Calculated properties

Crystal & Case & Theory & Remark & Result \\
\hline
Li on Ta's site in amorphous Ta2N & mean over sites & RPBE on r²SCAN geometries & not checked against measurements; a learned potential made the glass & energy of substitution with Li and Ta chemical potentials taken from the bulk elements 0.32 eV \\
N at the (221)[1$\bar{1}$0] Σ9 STGB of fcc Ir & interstitial site, solute coverage 1.13 atoms/nm² & LAK + Landauer transport & the same calculation in r2SCAN missed its lab check on pure metals' clean boundaries; may not be converged & ΔRA relative to the clean boundary 0.037 fΩ m²; specific resistance (resistance × area) 0.712 fΩ m²; mean electron reflection probability 57.8 %; G/A (Landauer) 0.8123 ×10¹⁵ S/m² \\
Si(100)-(2×1), with one Cl on each dimer atom & etch step (*Si)SiCl3 + Cl(g) → *Si• + SiCl4(g) (Cl• breaking the last Si-Si back bond; once the site has reacted with 2 Cl2; Ge in place of one of the site's Si neighbours), 1.18 nm² cell & HSE06-D3(BJ)//r²SCAN+rVV10 & not checked against measurements; includes the strain of a crowded layer; without the halogen atom's spin-orbit coupling & binding energy of the reactant on the surface before reaction (negative if bound) -0.26 eV; energy of the separated products relative to the separated reactants -4.16 eV; E(adsorbed products) − E(separated reactants) -4.57 eV \\
a-In–Ga–Zn–O with cation ratio In:Ga:Zn = 4:2:3 & O atom (bonded to 2 In and 2 Zn; 3.91 Å from the defect) at an O vacancy holding one H (charge -1; as H on metal; the missing O was bonded to 2 In and 2 Ga; nearest metals In at 1.5 Å, Zn at 1.7 Å, In at 2.3 Å, Ga at 2.8 Å and Ga at 3.7 Å) & LAK on r²SCAN geometries & such values missed their lab check; a learned potential made the glass; metals trap two of the electrons, and in HSE06 such forms are almost never as stable as charge +1 & ¹⁷O C_Q 2.45 MHz \\
gas-phase reaction AlMe2(OEt) → AlHMe2 + MeCHO & - & transition-state theory on PBE0-D3(BJ) & not checked against measurements; the saddle lies below the separated products & log10 of the HPL rate constant k∞ in s⁻¹ at 200 °C -4.4; log10 of the HPL rate constant k∞ in s⁻¹ at 300 °C -1.3; log10 of the HPL rate constant k∞ in s⁻¹ at 400 °C 0.9 \\
amorphous InGaZnO$_4$ with 6.9 OH groups/nm² & surface Ga atom (bonded to 4 O, and to O of the adsorbate; 1.1 Å below the adsorbate-free surface's top heavy atom) beside the adsorbed product of the step O-WF5* + H2O → O-WF4(OH)* + HF (earlier: WF6 binds at O-H and loses F as HF), 0.86 nm⁻² coverage & PBEsol ΔSCF on r²SCAN+rVV10 geometries & its lab check passed, but had no case like this; one small patch, and a learned potential made the glass; the surface is metastable, as it has a lower form; the product may have lower forms & binding energy offset of the gallium 2p3/2 photoemission peak from the substrate's own peak 0.60 eV \\
0.463 at.% Sb-substituted Ge (Fd-3m, impurity density 2.0×10²⁰ cm⁻³) & neutral dopants on a regular lattice, r2SCAN cell of the dopant-free crystal, SOC off, L valley used for the CBM & TASK on r²SCAN geometries & not checked against measurements & electron Fermi energy (E$_F$ − E$_c$) from the unperturbed host band structure at the same carrier concentration 0.199 eV; DOS at the Fermi level in the rigid-band approximation (undoped host, same electron density) 1.6e+21 per eV per cm³ \\
amorphous In-Zn-O with In:Zn = 1:1 & Zn atom (bonded to 4 O; 3.64 Å from the defect) at an O vacancy (charge 0; the missing O was bonded to 2 In and 1 Zn; nearest metals Zn at 1.7 Å, In at 1.7 Å, In at 2.1 Å, In at 3.2 Å and In at 3.4 Å) & HSE06 on r²SCAN geometries & such values missed their lab check; a learned potential made the glass & electric quadrupole interaction constant C_Q(⁶⁷Zn) -16.3 MHz \\
gaseous NCl & name: nitrogen monochloride & B2GP-PLYP-D3(BJ)//ωB97X-D3(BJ) & not checked against measurements; spin-contaminated & IP_vert 11.25 eV \\
single Cu adatom at an A-type step on Cu(111) with 50% Ag in the edge row, at every other site & - & transition-state theory on RPBE with r²SCAN+rVV10's prefactor & the same calculation in r2SCAN+rVV10 missed its lab check on barriers; the added element's arrangement is assumed & jump rate per path over the step edge to the lower terrace at 25 °C 76 s⁻¹; jump rate per path over the step edge to the lower terrace at 100 °C 10000 s⁻¹; jump rate per path over the step edge to the lower terrace at 250 °C 2.6e+06 s⁻¹; jump rate per path over the step edge to the lower terrace at 400 °C 5.8e+07 s⁻¹ \\
reaction AlCpCl2* → AlCpCl* + Cl* on Al/Ir-terminated IrAl(110) & - & RPBE//rev-vdW-DF2 & the saddle has no imaginary mode on a rigid slab & energy barrier for the surface reaction from the adsorbed initial state 0.43 eV; saddle-point energy with respect to the gaseous reactant -0.89 eV \\
elementary step Mo(C$_6$H$_6$)$_2$* → Mo(C$_6$H$_6$)* + C$_6$H$_6$* on Mo(110) at an H precoverage of 4.6 nm⁻² & 1.75 nm² surface supercell & rev-vdW-DF2 & this method missed its lab check on clean surfaces' barriers; a lower path, on which other bonds change too, may exist; the path may rise further; only an estimate, as no saddle converged & energy barrier for the surface reaction from the adsorbed initial state 1.17 eV \\
CaF2-type cobalt disilicide & single-crystalline, (111) top surface, I ∥ [10$\bar{1}$], specularity parameter p = 0 at all surfaces & r²SCAN + a Boltzmann size-effect model & not checked against measurements; its bulk resistivity comes from a calculation that missed its lab check & line resistivity at 295 K (5 nm CD, aspect ratio 1) 28.7 μΩ-cm; line resistivity at 295 K (10 nm CD, aspect ratio 1) 18.4 μΩ-cm; line resistivity at 295 K (20 nm CD, aspect ratio 1) 13.3 μΩ-cm \\
pristine (100) surface of TiN & reaction RuCp2 → C10H9Ru* + H* (by C-H scission, with the H going to the surface's N; RuCp2 = bis(cyclopentadienyl)ruthenium), 1.16 nm² supercell, gas pressure 10 Pa & transition-state theory on r²SCAN+rVV10 & this method missed its lab check on sticking probabilities; with estimated vibrations & log10 of the frequency factor for reaction of the adsorbed molecule in s⁻¹ at 250 °C 12.4; log10 of the rate constant from the adsorbed state in s⁻¹ at 250 °C 4.2 \\
Ba–Lu pair (neutral atoms, isolated) & collision: head-on, energy: CM frame, electronic state: lowest found & scalar-relativistic PBE0 & not checked against measurements & internuclear separation at closest approach for E = 1 eV 2.418 Å; internuclear separation at closest approach for E = 3 eV 2.200 Å; internuclear separation at closest approach for E = 10 eV 1.893 Å; internuclear separation at closest approach for E = 30 eV 1.593 Å; internuclear separation at closest approach for E = 100 eV 1.271 Å; internuclear separation at closest approach for E = 300 eV 1.001 Å \\
reaction Nb(Cp)* → Nb* + (Cp)* on Si-terminated NbSi2(10-12) & - & harmonic transition-state theory on optB88-vdW//rev-vdW-DF2 & the same calculation in rev-vdW-DF2 missed its lab check on barriers; a much lower path may exist; DFT didn't follow the whole path & log₁₀ of the forward rate constant k$_f$ (s⁻¹) at 200 °C -18.6; log₁₀ of the forward rate constant k$_f$ (s⁻¹) at 300 °C -13.1; log₁₀ of the forward rate constant k$_f$ (s⁻¹) at 400 °C -9.2 \\